First-principles data

[TASK] BaCdPt2O6 (space group Amm2, No. 38): me* = 1.17 m_e
[DFT (LDA)] In4GaP4As (space group I-4m2, No. 119): me* = 0.03 m_e
[r2SCAN+D3(BJ)] Sr2PdPtH8 (space group C2/m): me* = 0.32 m_e
[WC] KRb2Sc3Te6 (space group Cm) (remark: doubtful): me* = 0.71 m_e
[MS0] FrRb2Ag3P2 (space group R-3m, No. 166): me* = 0.34 m_e
[DFT-HSE06] Mg3Zn3HfO8 (space group C2/m, No. 12): me* = 0.30 m_e
[DFT-r2SCAN] CsKBe2Br6 (space group Cm, No. 8): me* = 0.39 m_e
[DFT-HSE06] MgHgZn3S5 (space group R3m): me* = 0.20 m_e
[DFT-r2SCAN] Ca6SeTe2S3 (space group C2) (remark: doubtful): me* = 0.41 m_e
[HSE06+D3(BJ)] ordered Al0.5Ga0.5S (space group Cm, No. 8): me* = 0.74 m_e
[r2SCAN+D3(BJ)] Sr2H2BrI (space group P4mm, No. 99) (remark: doubtful): me* = 0.52 m_e
[DFT-PBEsol] Pb4SSe2Te (space group R3m, No. 160): me* = 0.37 m_e
[DFT (LDA)] RbBeCl3 (space group Cmc21, No. 36): me* = 0.43 m_e
[DFT-r2SCAN] Co2Mn3O8 (space group P63mc) (remark: not the ground state; doubtful: the cell isn't fully relaxed): me* = 2.30 m_e
[DFT-r2SCAN] Ba2MgTe2F2 (space group P-4m2): me* = 0.41 m_e
[DFT-PBEsol] Be3Cd2STe4 (space group Cm, No. 8): me* = 0.26 m_e